HSE06 on r2SCAN geometries run on a-In–Ga–Zn–O with cation ratio In:Ga:Zn = 2:1:2, Ga atom (bonded to 4 O; to 5 O without the defect; 2.12 Å from the defect) at an O vacancy (charge 0; the missing O was bonded to 1 In and 2 Ga; nearest metals Ga at 1.2 Å, In at 1.9 Å, Ga at 2.1 Å, Ga at 3.3 Å and Zn at 3.4 Å) (remark: such values missed their lab check; a learned potential made the glass; it may ionize in a larger cell; the sign means little, as η is near 1) finished: quadrupole interaction constant C_Q of the ⁷¹Ga nucleus = 13.3 MHz
ωB97M-V//r2SCAN+rVV10 run on amorphous Si₃N₄ film surface with NH₂ and NH site densities of 4.3 and 4.3 nm⁻², respectively, HfCl4 adsorbed on a full inhibitor layer of 1,2,4-triazole (bound by triazole + NH2* → C2H2N3* + NH3; 3.4 per nm²), less one molecule per cell,, 1.16 nm² supercell (remark: not checked against measurements; one patch of a glass that a learned potential made; the slab has a lower form) finished: E_ads of the molecule (negative = bound) = -2.24 eV
DFT (PBEsol) run on clean Si(111)-2×2 with adatoms, band of the umbrella of SiH3 bonded to Si (one mode per cell) at the reacting site after the step Si2H6(g) → Si2H5* + H* (at an adatom and the nearest rest atom (bare Si and bare Si)), cell area 1.5 nm² (remark: not checked against measurements; the product may have lower forms; rough, from few k-points) finished: I_IR per cell (in-plane, x + y) = 290 km/mol
r2SCAN+rVV10 run on NiCl2(10-14), top Ni atom (originally bonded to 5 Cl) carrying 1 CO, 1.44 nm² cell finished: atomic charge of Ni from Bader analysis = 1.12 e, total ligand charge by Bader partitioning = 0.02 e, displacement of the Ni atom toward the vacuum = 0.23 Å, minimum Ni-surface bond length = 2.36 Å, N_b(Ni–surface), remaining = 5